Simulation summary

1. Fe₂PdPt [Cmmm], pressurized to 8 GPa: DFT (LDA) density of states within about 0.2 eV of the Fermi level 0.652 states/eV per atom, mean Fermi velocity 4.308 10⁵ m/s, spin polarisation near the Fermi level -38.33 %, largest spin moment on one atom 2.795 μB
2. willemite-II silicon nitride, biaxially strained by +1% in the (001) plane: DFT (LDA) energy relative to the unstrained cell 2.145 meV/atom, mean in-plane stress, positive in tension 3.642 GPa
3. CoHf₂V [P4/mmm]: MACE-MPA-0 (machine-learned potential) elastic constant C44 52.51 GPa, Poisson's ratio (Hill average) 0.298, longitudinal speed of sound in a polycrystal 4.120 km/s, transverse speed of sound in a polycrystal 2.212 km/s, elastic Debye temperature 287.2 K
4. SeSiSr₃ [P3m1]: DFT (PBE) (remark: doubtful) hole mass (harmonic mean over directions) 0.555 m_e
5. LiMg [P-6m2], biaxially strained by +1.5% in the (10-10) plane: DFT (PBE) lattice constant c 5.142 Å, density 1.207 g/cm³, mean distance to the nearest neighbour 3.082 Å, shortest distance from Li to its first shell of neighbours 3.082 Å, longest distance from Li to its first shell of neighbours 3.179 Å, strain normal to the (10-10) plane -1.896 %
6. zirconium monogermanide [Cmcm]: LAK density of states within about 0.4 eV of the Fermi level 0.320 states/eV per atom
7. ordered Al₀.₅In₀.₅GaS₃ [R3], sheared by +3.6% between the [0001] and [1-100] axes: DFT (PBEsol) energy relative to the unstrained cell 1.753 meV/atom, shear stress 0.825 GPa
8. ordered SnSe₁.₂₅S₀.₇₅ [Cm], biaxially strained by -2% in the (010) plane: HSE06@PBE calculated band gap 1.0 eV